First-principles data

Task: estimate the r2SCAN result for the (010) surface of In4AsSb3 (space group C2/m) (8.3 Å film).
Answer: work function 4.73 eV

Q: What does HSE03 give for Sc₄ZrRh₅(110) surface (space group #123) (9.0 Å thick)?
A: The work function is 4.02 eV.

Q: What does TM give for the (100) surface of LaTi2Rh2 (space group I4/mmm) (8.5 Å film)?
A: The work function is 3.67 eV.

Q: What does SCAN+rVV10 give for Hf₂Zn₂Ga(110) surface (space group #65) (8.0 Å thick)?
A: The work function is 3.87 eV.

Q: What does HSE06 give for a (110)-oriented film of GaO (with a thickness of about 9 Å)?
A: The work function is 5.20 eV.

Task: estimate the r2SCAN+SOC result for the (100) surface of Ba3Pd7In2 (space group C2/m) (4.7 Å film).
Answer: work function 2.92 eV

Q: What does rev-vdW-DF2 give for the (10-10) surface of SnTe2 (space group P-3m1) (11.1 Å film)?
A: The work function is 4.72 eV.

Task: estimate the PBEsol result for MgSc₂N(11-20) surface (space group #194) (4.8 Å thick).
Answer: work function 3.17 eV

Q: What does r2SCAN give for a (100)-oriented film of HfNbPd (~8 Å thick, indexed on the ordered crystal's axes, outermost Pd replaced by Ag)?
A: The work function is 3.59 eV.

Q: What does LDA give for SrTiIr(100) surface (space group #129) (4.3 Å thick)?
A: The work function is 1.90 eV.

Task: estimate the MS1 result for Y₅SiSe₄(100) surface (space group #87) (18.1 Å thick).
Answer: work function 2.46 eV

Task: estimate the HISS result for VPd₃(0001) surface (space group #194) (8.8 Å thick) (remark: doubtful: the cells may be in different spin or electronic states, so their differences needn't come from the stated change).
Answer: work function 4.64 eV